| Formula | Space group | System | Method | Size of cubic forces relative to harmonic forces in per cent for classical thermal motion | Percentage contribution of four-phonon processes to the scattering of heat-carrying phonons | Coherence contribution to lattice thermal conductivity in percent |
|---|---|---|---|---|---|---|
| MnB4 | Pnnm, No. 58 | T = 300 K | r²SCAN | 13 | 4 | 0.00 |
| CaPdVO5 | P-1, No. 2 | T = 600 K | r²SCAN | 22 | 24 | 32 |
| ThGeO4 | I4_1/amd, No. 141 | T = 300 K | r²SCAN | 14 | 4 | 3 |
| FeNbO4 | C2/m | at 300 K | r2SCAN+U | 14 | 6 | 6 |